Simulation summary

With r2SCAN, we obtain for the (001) surface of BaIr2Si2 in P21/c (ending in half a plane of Ba over Ir, Si, Ir, Si, Si, Ir, Si, Ir, 2 Ba and Ir) a surface relaxation Δz of the outer Ba atoms (relative to the slab center, outward positive) of -0.03 Å.
Calculations on a (31-2) slab of monoclinic La2 N4 Sr3 in C2/m (La termination above Sr3N4) with r2SCAN yield a surface relaxation Δz of the outer La atoms (relative to the slab center, outward positive) of 0.37 Å.
Calculations on a (11-20) slab of hexagonal Ir5 La1 in P6/mmm (a half-occupied layer of Ir termination above LaIr3) with r2SCAN yield a surface relaxation Δz of the outer Ir atoms (relative to the slab center, outward positive) of -0.20 Å.
With r2SCAN, we obtain for the (100) surface of YMg2Co in P-1 (ending in Mg over Y) a surface relaxation Δz of the outer Mg atoms (relative to the slab center, outward positive) of -0.14 Å.
Calculations on a (100) slab of orthorhombic yttrium oxyfluoride in Pnma (F termination above Y) with r2SCAN yield a surface relaxation Δz of the outer F atoms (relative to the slab center, outward positive) of 0.09 Å.
Calculations on a (100) slab of orthorhombic Ba2 Co1 O4 in Pnma (O (out of BaO) termination above Ba (out of BaO) and Ba) with r2SCAN+U yield a surface relaxation Δz of the outer O atoms (relative to the slab center, outward positive) of -0.39 Å.
With r2SCAN, we obtain for a (101) slab of tetragonal Ca2 Ni1 O4 in I4/mmm (a half-occupied layer of NiO termination above O) a surface relaxation Δz of the outer Ni atoms (relative to the slab center, outward positive) of -0.12 Å and a surface relaxation Δz of the outer O atoms (relative to the slab center, outward positive) of 0.14 Å.
Calculations on a (103) slab of tetragonal Pd2 Pu1 Si2 in I4/mmm (Pd termination above Si) with r2SCAN yield a surface relaxation Δz of the outer Pd atoms (relative to the slab center, outward positive) of -0.28 Å.
With r2SCAN, we obtain for the (101) surface of Sc4MgRh5 in P4/mmm (ending in ScRh over ScRh and MgRh) a surface relaxation Δz of the outer Sc atoms (relative to the slab center, outward positive) of -0.08 Å and a surface relaxation Δz of the outer Rh atoms (relative to the slab center, outward positive) of -0.28 Å.
Calculations on the (001) surface of AgNi(SO4)2 in P-1 (ending in half a plane of Ag over O) with r2SCAN yield a surface relaxation Δz of the outer Ag atoms (relative to the slab center, outward positive) of -0.34 Å.
Calculations on a (001) slab of orthorhombic C2 Ti1 V2 in Immm (a half-occupied layer of Ti termination above C) with r2SCAN yield a surface relaxation Δz of the outer Ti atoms (relative to the slab center, outward positive) of -0.17 Å.
With r2SCAN, we obtain for a (100) slab of orthorhombic molybdenum mononitride in Pnma (N termination above 2 Mo) a surface relaxation Δz of the outer N atoms (relative to the slab center, outward positive) of -0.25 Å.
Calculations on the (20-1) surface of La3Au4Al2 in C2/m (ending in La over Au) with r2SCAN yield a surface relaxation Δz of the outer La atoms (relative to the slab center, outward positive) of -0.40 Å.
Calculations on the (100) surface of Cu2MnIn in Fm-3m (ending in half a plane of Cu over MnIn) with r2SCAN yield a surface relaxation Δz of the outer Cu atoms (relative to the slab center, outward positive) of -0.33 Å.
With r2SCAN, we obtain for the (013) surface of V6O13 in Fmmm (ending in half a plane of O over O and O) a surface relaxation Δz of the outer O atoms (relative to the slab center, outward positive) of 0.21 Å.
Calculations on a (110) slab of cubic iron diselenide (a half-occupied layer of Se termination above FeSe and Se) with r2SCAN yield a surface relaxation Δz of the outer Se atoms (relative to the slab center, outward positive) of -0.10 Å.
With r2SCAN, we obtain for a (110) slab of orthorhombic calcium pyrotantalate in Cmc2_1 (CaO termination above O) a surface relaxation Δz of the outer Ca atoms (relative to the slab center, outward positive) of 0.01 Å and a surface relaxation Δz of the outer O atoms (relative to the slab center, outward positive) of 0.01 Å.
Calculations on a (100) slab of monoclinic C3 Hf2 Nb2 in C2/m (a half-occupied layer of C termination above Hf) with r2SCAN yield a surface relaxation Δz of the outer C atoms (relative to the slab center, outward positive) of -0.20 Å.
Calculations on the (100) surface of Tl2HfSe3 in P21/m (ending in Tl over Se) with r2SCAN+rVV10 yield a surface relaxation Δz of the outer Tl atoms (relative to the slab center, outward positive) of -0.25 Å.
Calculations on a (100) slab of beta-Y5Mg24 (2 Mg termination above 2 Y) with r2SCAN yield a surface relaxation Δz of the outer Mg atoms (relative to the slab center, outward positive) of 0.00 Å.
Calculations on a (100) slab of tetragonal Al2 Pd1 Ru1 in P4/mmm (a half-occupied layer of RuPd termination above 2 Al) with r2SCAN yield a surface relaxation Δz of the outer Ru atoms (relative to the slab center, outward positive) of -0.12 Å and a surface relaxation Δz of the outer Pd atoms (relative to the slab center, outward positive) of -0.21 Å.
Calculations on a (010) slab of monoclinic F5 Fe1 Sr1 in P2_1/c (a half-occupied layer of F termination above F) with r2SCAN+U yield a surface relaxation Δz of the outer F atoms (relative to the slab center, outward positive) of 0.01 Å.
With r2SCAN, we obtain for a (001) slab of tetragonal Cd1 Cu2 Se4 Si1 in I-42m (a half-occupied layer of Cu termination above 2 Se) a surface relaxation Δz of the outer Cu atoms (relative to the slab center, outward positive) of -1.16 Å.
Calculations on the (0001) surface of hexagonal La2O3 in P-3m1 (ending in O over La) with r2SCAN yield a surface relaxation Δz of the outer O atoms (relative to the slab center, outward positive) of -0.05 Å.